DFT results

With r2SCAN, we obtain for triclinic AgTiF6 [P-1] an EFG Vzz (Ag) of -24.1 ×10²¹ V/m², an EFG asymmetry parameter η at the Ag site of 0.03, an EFG Vzz (Ti) of -5.93 ×10²¹ V/m², an EFG asymmetry parameter η at the Ti site of 0.07, a magnitude of CQ(Ti) of 35.4 MHz and a max. NQR freq. (Ti) of 7.58 MHz.

Calculations on rhombohedral Ba2Au6ZnGa [R-3m] with r2SCAN yield a colour parameter L* of 80, a CIELAB a* (+ red, − green) of -2, a b* coordinate in CIELAB colour space of -1 and a C* of 2.

Calculations on AgCrSnSe3 [Cmcm] with r2SCAN yield a second-order elastic constant C11 of 86.1 GPa, a second-order elastic constant C12 of 24.5 GPa, a second-order elastic constant C13 of 27.6 GPa, a second-order elastic constant C22 of 42.8 GPa, a second-order elastic constant C23 of 51.9 GPa and a second-order elastic constant C33 of 137 GPa.

Calculations on rhombohedral RbCmPo2 [R-3m] with r2SCAN+rVV10 yield an energy above the ground-state hull of 0.0 meV atom⁻¹, an E_coh of 3.76 eV atom⁻¹, a crystal density of 7.68 g/cm³, a M_tot of 0.00 μB per formula unit and a formation energy with SOC of -1.193 eV atom⁻¹.

With r2SCAN+rVV10, we obtain for C15H13ClN2O [P21] a cell volume per atom of 10 A^3/atom.

Calculations on monoclinic RbHB2P2O9 [P2_1/c] with r2SCAN shifted to the HSE06 gap yield an energy at which direct absorption first reaches 1 per micrometre of 8.86 eV, a theoretical optical absorption onset relative to Eg of 1.08 eV, an energy at which direct absorption first reaches 10 per micrometre of 9.80 eV, a direct contribution to the absorption coefficient at 589 nm of 0.00 per μm and a maximum theoretical PV efficiency for a 0.5-micrometer-thick absorber (direct absorption only) of 0.0 %.

With r2SCAN, we obtain for tetragonal ScHfNb [P4/nmm] a real part of the dielectric constant at a wavelength of 633 nm of -4.4 and an imaginary dielectric function ε2(633 nm) of 15.

Calculations on SnTe2 [P63mc] with r2SCAN+rVV10 yield a n(Sn 5s) per atom summed over filled states of 1.5, a centre of gravity of the occupied Sn 5s states with respect to the Fermi energy of -7.55 eV, a n(Sn 5p) per atom summed over filled states of 2.3, a n(Te 5s) per atom summed over filled states of 1.8, a centre of gravity of the occupied Te 5s states with respect to the Fermi energy of -10.85 eV and a n(Te 5p) per atom summed over filled states of 4.2.

With r2SCAN, we obtain for orthorhombic LaMg4Ru [Pmma] a bare plasma frequency ωpl of 3.41 eV, an RMS Fermi velocity of 4.15 ×10⁵ m/s, a ρ0 × λ of 18.8 ×10⁻¹⁶ Ω m², a lowest plasma frequency ωp of 2.79 eV, a maximum plasma frequency of 3.92 eV and a figure of merit ρλ along the optimal transport axis of 14.7 ×10⁻¹⁶ Ω m².

Calculations on Ti3Ni5 [Ibam] with r2SCAN yield an interband contribution to ε2 at 3 eV of 24 and an interband contribution to ε2 at 5 eV of 11.

With r2SCAN+rVV10, we obtain for C26H28Cl2N4O2RuS2 [C2] an average volume of chlorine atoms by Bader partitioning of 31.5 Å3.

With r2SCAN+rVV10 shifted to the HSE06 gap, we obtain for orthorhombic Cs2AlBS4 [Fddd] a zero-frequency electronic refractive index of 1.93, a clamped-ion dielectric permittivity ε(∞) of 3.74, an index of refraction at 589 nm of 1.98, a long-wavelength Δn of 0.101, a birefringence at 589 nm of 0.112 and an Abbe number of 29.